{"compound": "orthorhombic ScFeH3", "space_group": "Cmcm, no. 63", "method": "r²SCAN", "magnetization M [Bohr magnetons per atom]": 0.0}
{"compound": "Li2TlCuCl4", "space_group": "I-42m", "method": "r²SCAN", "magnetization M [Bohr magnetons per atom]": 0.0}
{"compound": "SrPbTe2", "space_group": "R-3m", "method": "rev-vdW-DF2", "magnetization M [Bohr magnetons per atom]": 0.0}
{"compound": "Bi2SeS2", "space_group": "P-3m1", "method": "r2SCANh", "magnetization M [Bohr magnetons per atom]": 0.0}
{"compound": "orthorhombic Li2BeF4", "space_group": "Cmcm, no. 63", "method": "r²SCAN", "magnetization M [Bohr magnetons per atom]": 0.0}
{"compound": "triclinic PICl6", "space_group": "P1, no. 1", "method": "PBE+D3", "magnetization M [Bohr magnetons per atom]": 0.0}
{"compound": "perovskite NdCuO3", "space_group": "Pnma, no. 62", "method": "r²SCAN", "remark": "4f moments left out", "magnetization M [Bohr magnetons per atom]": 0.0}
{"compound": "monoclinic C2N2SF2", "space_group": "P2_1/m, no. 11", "method": "r2SCAN+D4", "magnetization M [Bohr magnetons per atom]": 0.0}
{"compound": "monoclinic Li3Ni2In3O8", "space_group": "C2, no. 5", "method": "r2SCAN+U", "magnetization M [Bohr magnetons per atom]": 0.0}
{"compound": "orthorhombic MnFe2O2F4", "space_group": "Pbcn, no. 60", "method": "r2SCAN+U+rVV10", "magnetization M [Bohr magnetons per atom]": 0.0}
{"compound": "hexagonal YbAuAs", "space_group": "P-62m, no. 189", "method": "r²SCAN", "magnetization M [Bohr magnetons per atom]": 0.0}
{"compound": "anti-litharge CuI", "method": "vdW-DF-cx", "magnetization M [Bohr magnetons per atom]": 0.0}
{"compound": "tetragonal Na3SbS4", "space_group": "I-42m, no. 121", "method": "r2SCAN+rVV10", "magnetization M [Bohr magnetons per atom]": 0.0}
{"compound": "tetragonal CaRu2Ga2", "space_group": "I4/mmm, no. 139", "method": "r²SCAN", "magnetization M [Bohr magnetons per atom]": 0.0}
{"compound": "rhombohedral Mg2TiGeO6", "space_group": "R3, no. 146", "method": "r2SCANh", "magnetization M [Bohr magnetons per atom]": 0.0}
{"compound": "trigonal Al2MoF9", "space_group": "P-3m1, no. 164", "method": "r2SCAN+U", "magnetization M [Bohr magnetons per atom]": 0.0}
{"compound": "trigonal Tl2MoO4", "space_group": "P-3m1, no. 164", "method": "PBE", "magnetization M [Bohr magnetons per atom]": 0.0}
{"compound": "orthorhombic SrPtIn4", "space_group": "Cmcm, no. 63", "method": "r²SCAN", "magnetization M [Bohr magnetons per atom]": 0.0}
{"compound": "trigonal TaS2", "space_group": "P-3m1, no. 164", "method": "PBE", "magnetization M [Bohr magnetons per atom]": 0.0}
{"compound": "monoclinic K2UTe3", "space_group": "C2/m, no. 12", "method": "PBE", "magnetization M [Bohr magnetons per atom]": 0.0}
{"compound": "cinnabar-type HgTe", "method": "r²SCAN", "magnetization M [Bohr magnetons per atom]": 0.0}
{"compound": "PdTa2Se6", "space_group": "C2/m", "method": "r2SCAN+rVV10", "magnetization M [Bohr magnetons per atom]": 0.0}
{"compound": "monoclinic Nb10C7", "space_group": "C2/m, no. 12", "method": "r²SCAN", "magnetization M [Bohr magnetons per atom]": 0.0}
{"compound": "rhombohedral Eu3(BO3)2", "space_group": "R-3, no. 148", "method": "r²SCAN", "magnetization M [Bohr magnetons per atom]": 1.9}
{"compound": "trigonal YZnAlSi2", "space_group": "P3m1, no. 156", "method": "r²SCAN", "magnetization M [Bohr magnetons per atom]": 0.0}
{"compound": "Ra2BaTeO6", "space_group": "Pc", "method": "r²SCAN", "magnetization M [Bohr magnetons per atom]": 0.0}
{"compound": "cryolite-type Na3CuF6", "space_group": "P21/c", "method": "r²SCAN", "remark": "the magnetic order is undecided", "magnetization M [Bohr magnetons per atom]": 0.2}
{"compound": "Ca2YCuS4", "space_group": "C2/m", "method": "r²SCAN", "magnetization M [Bohr magnetons per atom]": 0.0}
{"compound": "Ir2Zn3Sn", "space_group": "Cmcm", "method": "r²SCAN", "magnetization M [Bohr magnetons per atom]": 0.0}
{"compound": "tetragonal Li3CrF6", "space_group": "P-4n2, no. 118", "method": "r2SCAN+U", "remark": "the magnetic order is undecided", "magnetization M [Bohr magnetons per atom]": 0.3}
{"compound": "orthorhombic U3Sb4Te2", "space_group": "Immm, no. 71", "method": "PBE", "magnetization M [Bohr magnetons per atom]": 0.2}
{"compound": "rhombohedral FeMoF6", "space_group": "R-3, no. 148", "method": "r2SCAN+U", "magnetization M [Bohr magnetons per atom]": 0.2}